First-principles data

crystal  space group  theory  result
HfTaTc2  Fm-3m, #225  r2SCAN  Drude plasma energy ħΩ_p 6.32 eV; root-mean-square Fermi velocity 5.32 ×10⁵ m/s; ρλ 7.99 ×10⁻¹⁶ Ω m²
Au4SnSr2Zn3  P-4m2, #115  r2SCAN  Drude plasma energy ħΩ_p 4.49 eV; root-mean-square Fermi velocity 6.84 ×10⁵ m/s; ρλ 17.8 ×10⁻¹⁶ Ω m²; smallest principal plasma frequency 3.32 eV; largest principal value of ω_p 4.97 eV; ρλ product along the best axis 14.3 ×10⁻¹⁶ Ω m²
GeNiZr2  P21/m, #11  r2SCAN  Drude plasma energy ħΩ_p 3.21 eV; root-mean-square Fermi velocity 3.03 ×10⁵ m/s; ρλ 15.5 ×10⁻¹⁶ Ω m²; smallest principal plasma frequency 2.61 eV; largest principal value of ω_p 3.79 eV; ρλ product along the best axis 11.8 ×10⁻¹⁶ Ω m²
Co2GeLa2  C2/c, #15  r2SCAN  Drude plasma energy ħΩ_p 1.47 eV; root-mean-square Fermi velocity 1.69 ×10⁵ m/s; ρλ 41.2 ×10⁻¹⁶ Ω m²; smallest principal plasma frequency 1.35 eV; largest principal value of ω_p 1.62 eV; ρλ product along the best axis 34.9 ×10⁻¹⁶ Ω m²
CaAuZnSi2  I-4m2  r2SCAN  Drude plasma energy ħΩ_p 5.07 eV; root-mean-square Fermi velocity 9.28 ×10⁵ m/s; ρλ 18.6 ×10⁻¹⁶ Ω m²; smallest principal plasma frequency 4.52 eV; largest principal value of ω_p 5.33 eV; ρλ product along the best axis 17.6 ×10⁻¹⁶ Ω m²
Sr2Cu5Al5  Amm2  r2SCAN  Drude plasma energy ħΩ_p 3.28 eV; root-mean-square Fermi velocity 4.76 ×10⁵ m/s; ρλ 23.5 ×10⁻¹⁶ Ω m²; smallest principal plasma frequency 3.16 eV; largest principal value of ω_p 3.47 eV; ρλ product along the best axis 21.8 ×10⁻¹⁶ Ω m²
C4RhY3  Immm, #71  r2SCAN  Drude plasma energy ħΩ_p 3.35 eV; root-mean-square Fermi velocity 3.76 ×10⁵ m/s; ρλ 17.8 ×10⁻¹⁶ Ω m²; smallest principal plasma frequency 1.67 eV; largest principal value of ω_p 3.97 eV; ρλ product along the best axis 11.7 ×10⁻¹⁶ Ω m²
MgCuZn4  Pmma  r2SCAN  Drude plasma energy ħΩ_p 7.05 eV; root-mean-square Fermi velocity 10.4 ×10⁵ m/s; ρλ 11.0 ×10⁻¹⁶ Ω m²; smallest principal plasma frequency 6.84 eV; largest principal value of ω_p 7.19 eV; ρλ product along the best axis 10.2 ×10⁻¹⁶ Ω m²
Ca2GaIn  P4/mmm, #123  r2SCAN  Drude plasma energy ħΩ_p 6.56 eV; root-mean-square Fermi velocity 10.2 ×10⁵ m/s; ρλ 11.8 ×10⁻¹⁶ Ω m²; smallest principal plasma frequency 6.44 eV; largest principal value of ω_p 6.61 eV; ρλ product along the best axis 11.8 ×10⁻¹⁶ Ω m²
CoGaNbRu  F-43m, #216  r2SCAN  Drude plasma energy ħΩ_p 2.81 eV; root-mean-square Fermi velocity 3.46 ×10⁵ m/s; ρλ 22.3 ×10⁻¹⁶ Ω m²
PaCo2SiC  Cmcm  r2SCAN  Drude plasma energy ħΩ_p 1.74 eV; root-mean-square Fermi velocity 1.68 ×10⁵ m/s; ρλ 30.0 ×10⁻¹⁶ Ω m²; smallest principal plasma frequency 1.68 eV; largest principal value of ω_p 1.85 eV; ρλ product along the best axis 28.4 ×10⁻¹⁶ Ω m²
LaYBi  I4/mmm  r2SCAN+rVV10  Drude plasma energy ħΩ_p 3.21 eV; root-mean-square Fermi velocity 4.05 ×10⁵ m/s; ρλ 21.3 ×10⁻¹⁶ Ω m²; smallest principal plasma frequency 1.85 eV; largest principal value of ω_p 3.71 eV; ρλ product along the best axis 16.6 ×10⁻¹⁶ Ω m²